According to RPBE//r²SCAN+rVV10, the etch step (*N)2(*NH)SiH + HF(g) + H2O(g) → (*N)2SiHF···*NH2 + H2O(g) (HF adding across the Si-N back bond (to *NH), with H2O as the proton's relay) on (0001) surface of β-Si3N4 terminated by NH2 (6.0 nm⁻²) and NH (6.0 nm⁻²) (1.50 nm² cell) (remark: not checked against measurements) has a coadsorption energy E_coads of both reactant molecules (negative = bound) of -0.65 eV.